Relaxed structures from a DFT study of interstitial H near the interface of SiO2 on the polar faces of 4H-SiC (model 3)

They can include metastable forms and reference structures, such as a clean host or a free molecule. Learned potentials proposed many of the starting structures, and made any amorphous part.

A periodic cell (C182H17O124Si238, charge -1), relaxed in HSE06:
561
Lattice="10.6704 11.089 0 -11.524 11.089 0 -0.2774 0.1456 26.3739" pbc="T T T"
C 4.112 4.495 0.61
C 3.269 7.485 0.591
C 3.687 15.584 0.613
C 2.842 18.574 0.594
C -0.973 3.014 0.742
C -5.594 9.646 0.688
C 5.504 9.647 0.689
C -3.496 11.878 0.68
C 7.601 11.88 0.684
C -6.501 12.615 0.709
C 4.598 12.616 0.711
C -1.399 14.103 0.739
C -4.396 14.855 0.684
C 6.702 14.856 0.685
C 0.033 0.055 0.758
C 1.951 2.183 0.758
C 1.148 5.221 0.755
C -1.807 5.968 0.801
C -4.792 6.71 0.771
C 6.306 6.711 0.77
C 0.329 8.173 0.8
C -2.59 8.981 0.822
C 8.508 8.98 0.823
C -8.691 10.413 0.841
C 2.408 10.413 0.839
C -0.393 11.143 0.757
C 1.525 13.273 0.757
C 0.722 16.311 0.755
C -2.233 17.059 0.799
C -0.098 19.263 0.801
Si -7.816 13.841 1.246
Si 3.282 13.841 1.248
Si -2.255 4.244 1.333
Si 2.859 5.741 1.272
Si -6.092 7.941 1.311
Si 5.006 7.942 1.309
Si -6.916 10.885 1.292
Si 4.182 10.886 1.293
Si -1.757 12.354 1.285
Si 9.34 12.355 1.289
Si -4.793 13.117 1.317
Si 6.305 13.119 1.32
Si 0.295 14.588 1.348
Si -2.682 15.334 1.328
Si -5.684 16.072 1.31
Si 5.414 16.071 1.313
Si 2.433 16.83 1.275
Si 0.721 3.498 1.35
Si -0.111 6.457 1.378
Si -3.075 7.205 1.357
Si 2.025 8.66 1.379
Si -0.873 9.446 1.415
Si -3.927 10.183 1.376
Si 7.171 10.184 1.377
Si -0.537 17.547 1.377
Si -3.501 18.295 1.358
Si 1.598 19.749 1.382
Si -1.3 20.536 1.418
Si -9.904 11.634 1.632
Si 1.194 11.634 1.63
C 0.742 3.498 3.238
C -2.248 4.237 3.223
C 2.88 5.731 3.18
C -3.087 7.216 3.238
C -6.094 7.94 3.204
C 5.005 7.942 3.203
C -3.936 10.162 3.244
C 7.162 10.163 3.246
C -6.934 10.887 3.203
C 4.165 10.889 3.204
C -1.799 12.365 3.203
C 9.298 12.365 3.208
C -4.802 13.11 3.203
C 6.296 13.111 3.206
C -7.807 13.85 3.169
C 3.291 13.85 3.172
C 0.316 14.588 3.236
C -2.675 15.327 3.218
C -5.671 16.07 3.197
C 5.426 16.068 3.2
C 2.454 16.82 3.183
C -3.513 18.306 3.238
C -0.103 6.459 3.258
C 2.037 8.666 3.263
C -0.925 9.425 3.288
C -0.529 17.549 3.257
C 1.609 19.755 3.266
C -1.351 20.516 3.291
C -9.914 11.632 3.419
C 1.184 11.632 3.417
Si 2.454 4.002 3.832
Si -3.527 5.474 3.845
Si 4.579 6.217 3.835
Si -3.09 13.599 3.839
Si 8.008 13.598 3.845
Si -6.093 14.345 3.822
Si 5.005 14.345 3.828
Si 2.028 15.09 3.835
Si -3.954 16.565 3.84
Si 4.152 17.304 3.839
Si 0.306 1.793 3.915
Si -0.538 4.736 3.868
Si 1.606 6.944 3.874
Si -1.377 7.695 3.885
Si -4.38 8.431 3.854
Si 6.718 8.434 3.855
Si -7.358 9.168 3.868
Si 3.739 9.17 3.866
Si 0.764 9.884 3.948
Si -2.223 10.652 3.876
Si 8.875 10.653 3.881
Si -5.228 11.386 3.851
Si 5.87 11.388 3.855
Si -8.184 12.137 3.891
Si 2.914 12.138 3.893
Si -0.12 12.882 3.91
Si -0.964 15.826 3.863
Si 1.18 18.032 3.877
Si -1.802 18.786 3.885
Si 0.337 20.974 3.952
C 2.46 4.001 5.731
C -3.524 5.474 5.737
C 4.584 6.218 5.727
C -4.381 8.426 5.743
C 6.718 8.431 5.746
C -5.227 11.382 5.74
C 5.872 11.384 5.745
C -3.091 13.601 5.732
C 8.007 13.6 5.739
C -6.085 14.345 5.717
C 5.013 14.344 5.724
C 2.033 15.088 5.734
C -3.951 16.566 5.732
C 4.158 17.303 5.733
C 0.316 1.786 5.79
C -0.53 4.739 5.757
C 1.609 6.951 5.761
C -1.383 7.693 5.771
C -7.359 9.17 5.76
C 3.737 9.175 5.757
C 0.757 9.898 5.815
C -2.233 10.646 5.762
C 8.866 10.647 5.768
C -8.197 12.133 5.773
C 2.9 12.134 5.774
C -0.11 12.876 5.784
C -0.956 15.83 5.751
C 1.183 18.038 5.765
C -1.807 18.785 5.771
C 0.332 20.988 5.821
Si -4.804 13.11 6.348
Si -5.662 16.074 6.348
Si 0.756 3.514 6.386
Si -2.239 4.241 6.365
Si 2.886 5.721 6.375
Si -0.098 6.464 6.389
Si -3.096 7.198 6.373
Si -6.084 7.932 6.38
Si 5.011 7.937 6.374
Si 2.04 8.669 6.41
Si -0.958 9.413 6.411
Si -3.944 10.146 6.371
Si 7.154 10.152 6.38
Si -6.927 10.892 6.385
Si 4.17 10.895 6.39
Si -9.916 11.641 6.408
Si 1.181 11.638 6.401
Si -1.815 12.372 6.38
Si 9.281 12.372 6.392
Si 6.295 13.112 6.359
Si -7.785 13.863 6.369
Si 3.314 13.862 6.378
Si 0.326 14.604 6.381
Si -2.664 15.333 6.354
Si 5.438 16.07 6.358
Si 2.46 16.807 6.381
Si -0.524 17.553 6.39
Si -3.519 18.291 6.369
Si 1.613 19.756 6.414
Si -1.383 20.504 6.417
C -2.23 4.245 8.242
C -1.812 12.367 8.249
C -4.805 13.106 8.226
C 6.293 13.109 8.237
C -7.79 13.86 8.245
C -2.656 15.338 8.23
C -5.663 16.075 8.23
C 5.436 16.069 8.24
C -3.511 18.294 8.249
C 0.763 3.513 8.267
C 2.883 5.724 8.26
C -0.089 6.476 8.271
C -3.09 7.2 8.251
C -6.086 7.925 8.266
C 5.009 7.934 8.258
C 2.037 8.674 8.293
C -0.956 9.417 8.294
C -3.943 10.137 8.253
C 7.157 10.145 8.266
C -6.935 10.887 8.262
C 4.163 10.893 8.267
C -9.919 11.641 8.295
C 1.175 11.636 8.286
C 9.285 12.366 8.262
C 3.307 13.86 8.256
C 0.329 14.604 8.261
C 2.458 16.81 8.267
C -0.517 17.563 8.275
C 1.609 19.76 8.298
C -1.38 20.508 8.303
Si -4.37 14.841 8.827
Si 2.042 2.281 8.915
Si -0.949 3.001 8.873
Si 4.151 4.488 8.884
Si 1.181 5.239 8.908
Si -1.798 5.981 8.876
Si -4.79 6.698 8.888
Si 6.308 6.713 8.865
Si 3.306 7.438 8.922
Si 0.33 8.198 8.94
Si -2.656 8.91 8.92
Si -5.652 9.651 8.886
Si 5.445 9.658 8.889
Si -8.64 10.399 8.916
Si 2.458 10.401 8.916
Si -0.539 11.143 8.922
Si 10.561 11.147 8.934
Si -3.518 11.867 8.855
Si 7.575 11.879 8.884
Si -6.522 12.622 8.867
Si 4.584 12.625 8.887
Si 1.603 13.367 8.901
Si -1.382 14.091 8.864
Si 6.723 14.838 8.856
Si 3.732 15.578 8.902
Si 0.754 16.326 8.91
Si -2.225 17.069 8.876
Si 2.88 18.523 8.928
Si -0.097 19.284 8.947
Si -3.082 20.007 8.924
C -0.94 2.99 10.737
C -3.938 3.751 10.719
C -1.774 5.991 10.744
C -3.526 11.854 10.722
C -6.531 12.62 10.745
C -1.386 14.08 10.737
C -4.366 14.843 10.686
C -5.206 17.805 10.738
C -0.115 0.067 10.836
C 4.144 4.488 10.773
C 1.18 5.243 10.799
C -4.781 6.694 10.77
C 3.299 7.433 10.828
C 0.34 8.218 10.85
C -2.645 8.899 10.824
C -5.655 9.642 10.765
C 5.444 9.65 10.769
C -8.641 10.402 10.805
C 2.456 10.407 10.807
C -0.551 11.151 10.824
C 7.566 11.873 10.759
C 4.575 12.626 10.767
C -9.474 13.375 10.815
C 1.591 13.369 10.784
C 3.726 15.576 10.79
C 0.749 16.329 10.804
C -2.206 17.074 10.756
C 2.872 18.518 10.831
C -3.069 19.998 10.832
C -0.09 19.299 10.861
Si -2.206 4.251 11.292
Si -4.804 13.108 11.267
Si -2.648 15.337 11.295
Si -5.652 16.075 11.293
Si 0.743 3.515 11.399
Si -5.215 4.965 11.383
Si -0.085 6.486 11.442
Si -3.069 7.15 11.446
Si -6.071 7.909 11.395
Si 5.024 7.921 11.386
Si -3.943 10.131 11.38
Si 7.153 10.147 11.394
Si -6.924 10.887 11.385
Si 4.174 10.895 11.395
Si -9.916 11.648 11.43
Si 1.167 11.646 11.418
Si -1.864 12.38 11.412
Si 9.241 12.391 11.439
Si 6.293 13.127 11.363
Si 3.297 13.856 11.43
Si 0.301 14.601 11.39
Si -3.501 18.25 11.429
Si 2.87 5.703 11.472
Si -9.045 8.695 11.491
Si 2.05 8.698 11.493
Si -0.952 9.436 11.504
Si -7.762 13.866 11.461
Si 2.449 16.786 11.476
Si -0.512 17.567 11.456
Si -1.374 20.531 11.513
C -2.144 4.276 13.077
C -4.809 13.088 13.073
C -2.623 15.349 13.113
C -5.669 16.08 13.103
C 6.287 13.119 13.199
C 5.443 16.046 13.224
C 0.732 3.521 13.269
C -0.048 6.51 13.337
C -6.065 7.881 13.261
C 5.033 7.886 13.257
C -3.957 10.108 13.251
C 7.143 10.118 13.261
C -6.902 10.884 13.266
C 4.19 10.884 13.274
C -9.908 11.681 13.307
C 1.158 11.671 13.296
C -1.922 12.394 13.334
C 9.192 12.408 13.344
C 3.284 13.849 13.315
C 0.259 14.612 13.266
C -3.495 18.199 13.349
C 2.868 5.681 13.431
C -3.059 7.104 13.351
C -9.011 8.724 13.424
C 2.086 8.724 13.433
C -7.72 13.873 13.437
C 2.437 16.765 13.428
C -0.488 17.582 13.373
C -0.943 9.465 13.46
C -1.366 20.557 13.468
Si 0.244 1.803 13.819
Si 4.635 6.144 13.849
Si -4.344 8.338 13.833
Si 6.747 8.361 13.829
Si -5.195 11.423 13.756
Si 5.898 11.431 13.795
Si -0.198 12.887 13.816
Si -3.245 13.748 13.834
Si -2.773 2.745 13.938
Si -0.552 4.781 13.855
Si -8.159 12.115 13.906
Si 2.908 12.12 13.867
Si 5.064 14.347 13.942
Si -5.874 14.393 13.865
Si -1.018 15.856 13.869
Si -3.991 16.359 13.858
Si 4.211 17.228 13.876
Si 2.396 3.913 14.03
Si -3.485 5.219 13.956
Si 1.64 6.996 14.031
Si -1.38 7.682 13.987
Si -7.232 9.162 13.956
Si 3.862 9.167 13.963
Si -2.32 10.662 13.978
Si 8.785 10.686 13.986
Si 1.948 14.991 13.986
Si 1.228 18.085 14.028
Si -1.808 18.782 13.999
Si -10.286 10.001 14.056
Si 0.801 9.995 14.052
C -4.361 14.822 15.078
C -3.364 3.902 15.243
O 0.119 1.853 15.43
O 6.005 11.574 15.417
O -5.064 11.659 15.37
O -0.344 12.964 15.429
H 4.806 14.265 15.387
O -0.622 4.952 15.489
O 4.869 5.935 15.457
O -6.282 6.016 15.493
H -1.375 7.66 15.469
O 6.723 8.247 15.452
O -4.383 8.257 15.46
O -8.099 11.934 15.529
O 2.971 11.959 15.496
O -1.319 15.934 15.503
H -1.828 18.748 15.481
O 4.246 9.127 15.596
O -6.858 9.153 15.587
O -2.633 10.687 15.614
O 8.473 10.677 15.623
O 1.621 14.722 15.626
O 2.074 3.622 15.661
O 1.72 7.159 15.679
O -10.079 10.252 15.702
O 1.013 10.256 15.697
O 1.346 18.287 15.667
H -3.872 3.755 16.182
H -4.359 14.814 16.162
Si -3.98 11.107 16.43
Si 1.013 2.653 16.497
Si -5.537 8.748 16.479
Si 5.577 8.733 16.483
Si 7.129 11.075 16.455
Si 0.59 13.747 16.481
Si -9.13 11.27 16.581
Si 1.971 11.277 16.562
Si -0.541 4.901 17.087
Si 4.732 6.041 17.051
Si -6.392 6.075 17.084
Si -1.005 15.983 17.084
Si 1.866 6.744 17.237
Si 1.436 17.86 17.223
O 6.344 9.91 17.292
O -4.789 9.959 17.258
O -9.818 12.548 17.326
O 1.273 12.55 17.309
O -0.017 3.418 17.48
O 3.204 5.895 17.479
O 5.255 7.513 17.492
O -5.88 7.558 17.518
O -3.608 12.289 17.45
O 7.498 12.26 17.465
O -0.411 14.533 17.482
O 0.159 16.978 17.494
O 2.748 16.989 17.518
O 0.65 5.821 17.628
O -8.384 10.546 17.808
O 2.73 10.565 17.788
O -6.004 15.93 17.773
O 5.08 15.973 17.798
O -1.74 5.534 17.989
O -2.189 16.582 18.023
O 1.844 7.876 18.398
O 1.387 18.961 18.408
Si -3.91 12.747 18.945
Si 7.188 12.756 18.943
O -4.472 14.259 19.005
O 6.62 14.264 18.984
Si -5.784 15.185 19.184
Si 5.32 15.199 19.188
Si -1.454 6.297 19.412
O -0.568 7.674 19.423
Si -8.515 10.541 19.418
Si 2.599 10.552 19.399
Si -1.891 17.365 19.438
O -1.009 18.741 19.436
O -7.039 14.261 19.618
O 4.061 14.281 19.631
Si 0.934 8.236 19.701
O -4.984 11.767 19.674
O 6.112 11.783 19.681
Si 0.489 19.318 19.716
O -9.934 9.838 19.842
O 1.181 9.847 19.821
O -2.517 12.672 19.769
O 8.576 12.69 19.777
O -7.263 9.626 19.915
O 3.849 9.636 19.899
O -2.908 6.72 19.966
O 2.657 12.044 20.046
O -3.342 17.783 19.993
O -8.454 12.035 20.062
O -5.069 5.217 20.329
O -5.528 16.312 20.31
O -0.705 5.202 20.362
O -1.114 16.274 20.367
O -5.216 7.869 20.506
O 5.885 7.875 20.507
Si -4.297 6.566 20.76
Si -7.665 13.275 20.75
Si 3.435 13.283 20.75
Si -4.745 17.647 20.767
Si -6.314 8.938 21.027
Si 4.788 8.951 21.021
O 1.384 7.642 21.154
O 0.946 18.721 21.165
Si -5.236 11.69 21.282
Si 5.862 11.703 21.287
Si -2.459 12.758 21.374
Si 8.634 12.776 21.38
O -5.505 10.162 21.735
O 5.596 10.171 21.734
O -6.486 12.632 21.658
O 4.607 12.639 21.666
O 2.508 14.15 21.746
O -8.575 14.156 21.747
O -1.652 3.178 21.814
Si -0.734 4.499 21.809
O -2.076 14.25 21.806
Si -1.162 15.572 21.817
O -7.276 8.14 22.042
O 3.825 8.154 22.036
O -1.402 11.723 22.008
O 9.693 11.74 22.013
O -3.913 12.324 21.966
O 7.182 12.338 21.976
O 2.812 5.717 22.089
O 2.374 16.798 22.096
O -3.946 6.397 22.337
Si 2.486 7.295 22.286
O -4.407 17.462 22.344
Si 2.053 18.375 22.295
O 0.715 4.156 22.405
O 0.28 15.238 22.433
Si 2.311 4.27 22.608
Si 1.88 15.349 22.618
O -1.44 5.527 22.814
O -1.892 16.605 22.8
O -2.336 9.625 23.281
O 8.762 9.632 23.28
Si -2.836 5.992 23.426
Si -3.28 17.075 23.423
Si -1.596 11.054 23.457
Si 9.501 11.062 23.458
O 2.038 7.606 23.851
O 1.606 18.692 23.858
O -11.225 11.046 24.129
O -0.128 11.043 24.129
O 2.704 4.2 24.195
O 2.281 15.28 24.202
O -2.43 7.269 24.309
O -2.863 18.359 24.289
Si -3.028 8.733 24.439
Si -3.454 19.825 24.434
O -3.364 4.924 24.489
O -4.633 8.628 24.542
O 6.465 8.633 24.541
O -2.507 11.908 24.471
O 8.592 11.909 24.479
O -3.794 16.014 24.498
O -6.261 15.197 24.625
O 4.84 15.201 24.628
O -7.125 9.103 24.699
O 3.974 9.106 24.699
O -5.145 11.107 24.687
O 5.953 11.111 24.689
O -4.375 13.522 24.677
O 6.724 13.525 24.68
O 4.08 6.399 24.771
O 3.65 17.486 24.773
Si 3.907 4.817 25.114
Si -7.923 7.727 25.058
Si 3.177 7.729 25.053
Si 3.483 15.905 25.118
Si -5.707 9.674 25.21
Si 5.391 9.678 25.21
Si -3.936 12.082 25.203
Si 7.161 12.085 25.207
Si -4.778 14.964 25.206
Si 6.324 14.969 25.206
Si -10.706 11.489 25.581
Si 0.393 11.488 25.58
O 1.361 1.969 25.732
O 0.935 13.057 25.731
O -2.546 9.413 25.813
O 8.557 9.405 25.813
O -9.358 10.557 25.808
O 1.741 10.557 25.806
H -1.216 3.182 26.019
H 0.814 5.357 26.031
H 6.049 6.86 26.049
H -6.772 12.742 25.986
H 4.327 12.745 25.987
H -1.641 14.272 26.015
H 0.39 16.449 26.031
H -2.054 6.132 26.086
H -5.051 6.858 26.051
H 0.049 8.329 26.077
H -2.481 17.225 26.084
H -0.377 19.421 26.079
